Simulation summary

formula	symmetry	case	functional	remark	result
amorphous phase of In-Ga-Zn-O with 10:1:1 cation stoichiometry	-	In atom (bonded to 4 O; to 5 O without the defect; 3.34 Å from the defect) at an O vacancy (charge +2; the missing O was bonded to 2 In and 1 Zn; nearest metals In at 2.4 Å, Zn at 2.5 Å, In at 2.6 Å, In at 3.3 Å and In at 3.6 Å)	DFT (r2SCAN)	not checked against measurements; a learned potential made the glass; the structure isn't a minimum in HSE06; includes a lasting rearrangement of the glass; without the cell's charged background, about 0.2 eV higher per unit of positive charge; with the core hole its sign may differ	In 1s binding energy shift in the initial-state approximation, relative to the In mean in the pristine film 0.54 eV; In 1s binding energy shift without final-state effects, relative to the same atom in the absence of the defect -0.12 eV
Si(110) covered with hydrogen except at the reacting site	-	band of the Si-H stretch of SiH bonded to three Si (2 modes per cell) at the reacting site after the step Ga(CH3)3(g) → Ga(CH3)2* + CH3* (at two bonded surface atoms (bare Si and bare Si)), A_cell = 1.3 nm²	r2SCAN+rVV10	the product may have lower forms	intensity-weighted average harmonic wavenumber 2123 1/cm; anharmonic wavenumber estimated from a Morse potential 2043 1/cm; vibrational wavenumber in the harmonic approximation with hydrogen exchanged for deuterium 1526 1/cm
4H-SiC	-	complex of As at the Si position and F at the C position, 4H polytype, charge +1, spin 1/2, on the hexagonal site of Si and the quasi-cubic site of C, about C1 symmetry, nucleus: Si with 4 C at 1.88 to 1.89 Å, 2.94 Å from the atom with the most spin	DD-PBE0 on HSE06 geometries	the isotropic part lacks core polarization	isotropic part of the ²⁹Si hyperfine tensor -38.4 MHz; anisotropic part b of the silicon-29 hyperfine interaction (where A∥ = a + 2b) -2.03 MHz
first transition state in the aqueous cleavage of the Mo-N bond of MoO2(OH)-NHMoO2OH (a cluster model of the oxidised surface of a nitride of Mo) by HF with H3O⁺	-	3 further explicit waters, etchant at 1 mol/L, its parts already together, a path on which the metal first binds the new group; at this point: Mo-F forms and H transfer	B3LYP-D4/C-PCM	-	r(Mo–N_leaving) 2.079 Å; abs(ν_imag) 61 1/cm; forming Mo–F bond distance 2.816 Å; entering group–reaction centre–leaving group angle 68 °
the reaction Ru(CH2CHCHCH2)(PhEt)* → Ru(PhEt)* + CH2CHCHCH2* on Ru(0001) precovered with 7.5 O per nm²	-	1.59 nm² cell, PhEt: ethylbenzene	optB88-vdW//rev-vdW-DF2	the same calculation in rev-vdW-DF2 missed its lab check on clean surfaces' barriers; an adsorbate's ring lies on the surface, and has nearly left its metal; an adsorbed state may be short-lived; the barrier may be far too high, as the path may not begin at the reactant's lowest pose; DFT didn't follow the whole path; the saddle is mainly another motion than the bond's breaking	ETS − EIS, with the adsorbed reactant as initial state 2.07 eV
single V atom adsorbed on W(110)	-	-	DFT (PBEsol)	the same calculation in r2SCAN+rVV10 missed its lab check on barriers; functionals disagree on its spin	hopping barrier along the easiest diffusion direction 0.597 eV
SiO2/Si0.5Ge0.5(001) strained to Si	-	Si dangling bond (backed by two Si and one Ge, a centre of the Pb family) with N in place of the Si near the interface, 0.9 angstroms inside the Si0.5Ge0.5 from interface 1	TASK	one site in one model; one charge is only metastable; the same calculation in HSE06 missed its lab check	0/-1 CTL relative to the Si0.5Ge0.5 VBM 1.09 eV; 0/-2 CTL relative to the Si0.5Ge0.5 VBM 1.00 eV; -1/-2 CTL relative to the Si0.5Ge0.5 VBM 0.91 eV
amorphous phase of In-Ga-Zn-O with 2:1:1 cation stoichiometry	-	O atom (neighbours In at 2.07 Å (which has 5 O), In at 2.23 Å (6 O), In at 2.27 Å (6 O), In at 2.39 Å (5 O); 2.26 Å from the defect) at an O vacancy (charge +2; the missing O was bonded to 3 In and 1 Ga; nearest metals In at 2.2 Å, In at 2.3 Å, Ga at 2.4 Å, In at 2.5 Å and In at 3.3 Å)	HSE06 on r2SCAN geometries	such values missed their lab check; a learned potential made the glass	¹⁷O QCC (C_Q) 2.58 MHz; EFG asymmetry parameter η 0.74
Ti	P63/mmc	Sc at a substitutional site	DFT (r2SCAN)	-	atomic magnetic moment of scandium 0 μB; shortest scandium-titanium distance 2.93 Å
surface reaction Si3H8_ad → SiH3SiH2SiH2_ad + H_ad on Si-terminated Mo3Si(110) in the presence of 7.4 coadsorbed Br per nm²	-	lateral cell area: 1.35 nm²	r2SCAN+rVV10//rev-vdW-DF2	the same calculation in rev-vdW-DF2 missed its lab check on clean surfaces' barriers; it may split as it lands; the layer rearranges into a higher form than its reference, and a lower one may exist; only an estimate, as no saddle converged	ETS − EIS, with the adsorbed reactant as initial state 1.10 eV
amorphous SiO2 with a surface OH density of 4.1 nm⁻²	-	band of the C-C stretch of CH3 bonded to C (mixed with the N-C stretch of CH2 bonded to C and N; rock of CH3 bonded to C; the lower in wavenumber of 2 such; one mode per cell) at the reacting site before the step O-H* + O-Hf(NEtMe)3* → (O)2Hf(NEtMe)2* + HNEtMe (earlier: Hf(NEtMe)4 binds at O-H and loses NEtMe as HNEtMe), A_cell = 1.5 nm²	DFT (PBEsol)	not checked against measurements; one small patch, and a learned potential made the glass; rough, from few k-points	per-cell infrared absorption intensity summed over x and y in the surface plane 16 km/mol
InP (F-43m) with Hg on 6.25% of the In sites (1.2×10²¹ cm⁻³)	-	periodic array of neutral dopants, at the undoped r2SCAN+rVV10 lattice, no spin-orbit coupling	HSE06 on r2SCAN geometries	not checked against measurements	rms hole–impurity matrix element times supercell volume at momentum transfer 0.76 Å⁻¹, 0.25 eV from the band edge 100 eV Å³
rutile (TiO2)	-	Pd at the Ti position, charge +2, spin 1, about Cs symmetry, nucleus: O with 3 Ti at 1.93 to 2.10 Å, 2.69 Å from the atom with the most spin	PBEsol on HSE06 geometries	a lower, rearranged state exists	isotropic hyperfine parameter a for ¹⁷O -4.64 MHz; anisotropic ¹⁷O hyperfine coupling constant b (A∥ = a + 2b) 3.51 MHz; quadrupolar coupling constant χ of oxygen-17 -1.49 MHz; atomic spin population (Voronoi partitioning) 0.085 electrons
titanium silicide (TiSi2)	P6222	C40 phase, pure shear stress on the (0001) plane in the [-12-10] direction	DFT (r2SCAN)	this method missed its lab check; in r2SCAN an instability sets in before the peak	ideal shear strength τ_max (first peak of true stress vs. strain) 17.5 GPa; ideal-strength-to-shear-modulus ratio 0.174
bare bixbyite In2O3(111)	-	O atom (in HO2; bonded to H and O, and to In of the surface) of reacted H2O2 (split into HO2 (on In) and H (on O)), coverage 0.56 per nm²	r2SCAN ΔSCF on r2SCAN+rVV10 geometries	other products may be lower; less sure, as electrons probably drifted into a level that the hole pulls down	BE(O 1s) relative to E_vac of the surface prior to adsorption (single-line experimental calibration) 539.21 eV; oxygen 1s core-electron binding energy shift (ΔCEBE) from the same level in the substrate 4.27 eV; final-state contribution to the O 1s core-level shift relative to the substrate peak 1.33 eV
indium arsenide (InAs)	F-43m	one-dimensional strain normal to (111), laterally clamped	DFT (r2SCAN)	on a k-mesh that may miss the band edges	calculated bandgap under a tensile strain of 0% 0.00 eV; calculated bandgap under a tensile strain of 1.2% 0.00 eV; calculated bandgap under a tensile strain of 3% 0.00 eV; calculated bandgap under a tensile strain of 6% 0.00 eV; calculated bandgap under a tensile strain of 9% 0.00 eV; calculated bandgap under a tensile strain of 12% 0.00 eV
reaction Mo(CH2CHCH2)Cp(CO)2* + O* → Mo(CH2CHCH2)(CO)2* + cyclo[CH(O)CHCHCHCH]* on Mo(321)	-	-	harmonic transition-state theory on optB88-vdW//rev-vdW-DF2	the same calculation in rev-vdW-DF2 missed its lab check on barriers; an adsorbate's ring lies on the surface, and has nearly left its metal; the barrier may be far too high, as the path may not begin at the reactant's lowest pose; only an estimate, as no saddle converged	log10 of the forward rate constant in s⁻¹ at 200 °C, per site at unit coverages -12.8; log10 of the forward rate constant in s⁻¹ at 300 °C, per site at unit coverages -8.4; log10 of the forward rate constant in s⁻¹ at 400 °C, per site at unit coverages -5.2
amorphous phase of In-Ga-Zn-O with 3:2:1 cation stoichiometry	-	O atom (bonded to 2 Ga and 1 Zn at 1.84 to 2.00 Å), pristine structure from quench run 8	LAK on r2SCAN geometries	such values missed their lab check; a learned potential made the glass	¹⁷O QCC (C_Q) 5.33 MHz
HfZrO4	Pc	N on O's site, on the O site with 2 Hf + 2 Zr neighbours at a mean 2.19 Å, net spin 0 μB at charge +7 and 1 μB at charge +6, in a metastable form at charge +6	DD-r2SCAN	it has rearranged away from the named sites; one charge is never the lowest (negative U); an unsure charge correction; a lower structure may be missing; such barriers missed their lab check, and real ones can be far lower	activation barrier for capture of an electron at charge +7, Marcus model 0.25 eV
amorphous In-Ga-Zn oxide (In:Ga:Zn = 2:1:2)	-	O atom (bonded to 2 In and 2 Zn; 3.09 Å from the defect) at interstitial H (charge -1; as H on metal; nearest metals In at 1.8 Å, In at 2.2 Å, Ga at 2.7 Å, Zn at 2.8 Å and Ga at 2.9 Å)	LAK on r2SCAN geometries	such values missed their lab check; a learned potential made the glass; usually not the lowest form at this charge	¹⁷O QCC (C_Q) -1.60 MHz
hydroxylated (-111)-oriented monoclinic HfO2 surface with 2.3 × 10¹⁴ terminal and 2.3 × 10¹⁴ bridging OH per cm²	-	band of the Hf-O stretch of OH bonded to Hf (mixed with the torsion of OH bonded to Hf; one mode per cell) at the reacting site before the step O-H* + AlEt3 → O-AlEt2* + C2H6, A_cell = 1.3 nm²	rev-vdW-DF2	such values missed their lab check in r2SCAN+rVV10	ν̃_harm 526 1/cm
the gas-phase dissociation PMe2(NEtMe) → PMe2 + NEtMe	-	-	ωB97M-V//ωB97X-D3(BJ)	not checked against measurements	bond dissociation energy at 0 K 2.97 eV
magnesium oxide (MgO)	-	Ag at the Mg position, charge -1, atom: Mg with 6 O at 1.95 to 2.12 Å, 4.3 Å from the defect	PBEsol ΔSCF on r2SCAN geometries	such values missed their lab check, which had only other elements; the frozen core may make Mg's shifts 10 to 20% too large	Mg 2p BE shift vs. pristine crystal -0.65 eV
antipolar orthorhombic (Pbca) ZrO2 with Sn on 6.25% of the cation sites	-	clamped to the polar phase's (001) plane at -2% biaxial strain, in its own lowest orientation, one quasi-random Zr30Sn2O64 cell	r2SCAN+rVV10	-	cell volume per cation 33.68 Å³; σin-plane, mean (+ tensile, − compressive) 0.8 GPa
amorphous In-Ga-O with In:Ga = 2:1	-	Ga atom (bonded to 4 O; 2.80 Å from the defect) at interstitial H (charge -1; as a hydroxyl; nearest metals In at 2.6 Å, In at 2.6 Å, Ga at 2.8 Å, Ga at 2.9 Å and In at 2.9 Å)	DFT (r2SCAN)	not checked against measurements; a learned potential made the glass; it may ionize in a larger cell; metals trap two of the electrons, and in HSE06 such forms are almost never as stable as charge +1; includes a lasting rearrangement of the glass; without the cell's charged background, about 0.2 eV higher per unit of positive charge; with the core hole its sign may differ	Ga 1s binding energy shift in the initial-state approximation, relative to the Ga mean in the pristine film 0.00 eV; Ga 1s binding energy shift without final-state effects, relative to the same atom in the absence of the defect 0.11 eV
a regular Si-Si bond near the interface of SiO2 on Si(001) (model 3)	-	1.6 Å into the Si from interface 1, total charge 0, reaction: Si-Si + NH3 → Si-NH2 + H-Si	r2SCAN+rVV10	one path at one site in one model; more than one step, with one saddle converged; not checked against measurements	TS energy referenced to the separated reactants, neutral site and gas-phase NH3 2.45 eV
hexagonal La2O3	P-3m1	Sb on La's site, net spin 1 μB at charge +1 and 0 μB at charge 0	DFT (r2SCAN)	one charge is never the lowest (negative U); such barriers missed their lab check, and real ones can be far lower	classical electron trapping barrier from configuration-coordinate potential energy curves, defect charge +1 before capture 0.86 eV; activation barrier for capture of an electron at charge +1, Marcus model 1.03 eV
wurtzite GaN	P63mc	P on N's site next to a vacancy of N, charge 0, Cs symmetry, local vibrational mode: the 3rd highest of 3, in a phonon gap	DFT (r2SCAN)	-	kinetic energy distribution (KED) fraction for the P atom in the defect 0.75; kinetic energy fraction of the mode localized on a Ga neighbor at 2.23 Å from the defect P 0.16; kinetic energy fraction of the mode localized on a Ga neighbor at 2.26 Å from the defect P 0.06; angle between the c axis and the displacement of the defect P atom 49 °
Ge	-	complex of Bi at a substitutional site and P at a substitutional site, most stable configuration of each charge state	DFT (r2SCAN)	the pair may not be bound	(2+/0) thermodynamic transition level above the valence band edge 0.07 eV; pressure coefficient of ε(+2/0) − EV -12 meV/GPa; rate of change with pressure of EC − ET for the (+2/0) level 59 meV/GPa
the reaction SiHCl3* → SiCl3* + H* on Co/Si-terminated CoSi(100) precovered with 1.9 (Cp) per nm²	-	1.56 nm² cell	harmonic transition-state theory on RPBE//rev-vdW-DF2	may be too fast, as any rise to the separated fragments isn't counted; the reactant is unbound in this method, so this means little	decadic logarithm of the forward rate coefficient in s⁻¹ at 200 °C 4.6; decadic logarithm of the forward rate coefficient in s⁻¹ at 300 °C 6.0; decadic logarithm of the forward rate coefficient in s⁻¹ at 400 °C 7.0
Rh65Ti35 as a non-crystalline solid	-	quenched from the melt, no thermal motion	LDA + Kubo-Greenwood on PBEsol geometries	the same calculation in r2SCAN missed its lab check on glasses; one sample is partly crystalline; a learned potential made the glass	ρ0 163 μΩ-cm
aqueous conversion of [VO(C4H4O6)(H2O)3] (distorted octahedral, doublet, ligand bound by 1 alcohol O and 1 carboxyl O, protonated at alcohol O and carboxyl O) to [VO(C4H4O6)(H2O)2] (square pyramidal, doublet, ligand bound by 1 alcohol O and 1 carboxyl O, protonated at alcohol O and carboxyl O)	-	balanced by liquid water; ligand, in any protonation state: L-tartrate	r2SCAN-D4/SMD//B3LYP-D4 with no outer waters	not checked against measurements	standard Gibbs energy change (ΔG°, 25 °C) -1.4 kJ/mol